Cd3Hg2SeTe4 (I-4m2) by DFT-PBEsol => atomic volume 33.1 Å^3/atom
SrPdZn2 (R3m) by DFT-r2SCAN => enthalpy of formation -0.48 eV/atom